(100) Ga3Fe7 surface (space group C2/m, no. 12), 12.7 Å slab by DFT-PBEsol → surface energy 2.0 J/m2
PtHf2S3Se3, two-dimensional crystal by DFT (r2SCAN) → electron affinity (EA) 4.8 eV
Hf5TiN6 (space group P-6m2), Nb substituting for Hf (site 3 of 3), 1 in 20 by DFT (r2SCAN) → substitution energy 1.2 eV
(110) AlNaFr2Cl6 surface (space group Fm-3m, no. 225), 10.9 Å slab by sX-LDA → calculated minimum vertical band gap 4.464 eV